Simulation summary

* MgY4Se7 (Cm, monoclinic), +2% [010] uniaxial strain: DFT-r2SCAN (remark: doubtful: the cells may differ in a second way, such as a distortion that only some of them made, so their differences needn't come from the stated change) direction-averaged optical dielectric constant 7.162
* ordered Ga0.75Al0.25P0.5As0.5 (Pmm2, orthorhombic), P = 0.5 GPa: DFT-PBEsol (remark: doubtful) direction-averaged optical dielectric constant 11.07, isotropically averaged refractive index n(λ → ∞) 3.327
* ScIn2N3 (Cmc21, orthorhombic): AK13 direction-averaged optical dielectric constant 6.211, isotropically averaged refractive index n(λ → ∞) 2.492
* AlHBr (Immm, orthorhombic): DFT (LDA) (remark: doubtful) direction-averaged optical dielectric constant 8.501, isotropically averaged refractive index n(λ → ∞) 2.916
* RbKSe6At2 (R3): DFT-PBEsol (remark: doubtful) direction-averaged optical dielectric constant 6.387, isotropically averaged refractive index n(λ → ∞) 2.527
* HgMg2SSe2 (P3m1, trigonal): DFT-PBEsol (remark: doubtful) direction-averaged optical dielectric constant 6.891, isotropically averaged refractive index n(λ → ∞) 2.625
* CdSiBr6 (R-3, rhombohedral): DFT-PBEsol (remark: doubtful) direction-averaged optical dielectric constant 5.557, isotropically averaged refractive index n(λ → ∞) 2.357
* NaGaIn2Cl6 (R-3, rhombohedral): EV93 direction-averaged optical dielectric constant 3.541, isotropically averaged refractive index n(λ → ∞) 1.882, double refraction (n_e − n_o) 0.052